Simulation summary

GGA-PBE run on modified pyrochlore RbNiCrF₆ (#74) finished: E_form = -2.4 eV/atom
r2SCAN+rVV10 run on SbBrCl₂ (#11) finished: volumetric mass density = 3.69 g/cc, energy relative to competing phases = 23 meV atom⁻¹, E_coh = 2.66 eV/atom
r2SCAN+U+rVV10 run on Fe₃(HPO₄)₂(OH)₅·2H₂O (#1) finished: E_form = -1.6 eV/atom
a test of r2SCAN's magnetic order (no splitting calculated) run on OsNCl4 (Cmc21) finished: average altermagnetic spin splitting (HSE06) = 0.000 eV
HSEsol run on K₂MgSnSe₄ (#121) finished: net magnetic moment μ = 0.0 μB per atom
r2SCAN+D3 run on P4S16 (P-1) finished: net magnetic moment μ = 0.0 μB per atom
r2SCAN+U+rVV10 run on Ca₄FeO₅ (#166) (remark: the magnetic order is undecided) finished: maximum on-site magnetic moment = 3.55 μ_B, FM stabilisation energy against the most favourable competing order = -0.2 meV per magnetic atom
GGA-PBE run on L21 Pd₂TiIn finished: shear modulus μ = 27 GPa, elastic modulus = 75 GPa
GGA-PBE run on HfAuIn (#216) finished: volumetric mass density = 11.97 g/cc, E_coh = 4.32 eV/atom
HSEsol run on TlBiSe₂ (#166) finished: calculated minimum direct band gap = 0.39 eV, volumetric mass density = 8.19 g/cc, energy relative to competing phases = -47 meV atom⁻¹
r2SCAN+U run on Ba₃Mn₂O₈ (#166), element: Mn finished: Vzz(Mn) = 0.67 10²¹ V/m², EFG asymmetry parameter η at Mn = 0.00, ⁵⁵Mn quadrupolar coupling constant CQ = 5.35 MHz, ν_NQR (⁵⁵Mn, highest-frequency line) = 1.60 MHz
r2SCAN meta-GGA run on KMn2P2 (I4/mmm) finished: bulk modulus B = 31 GPa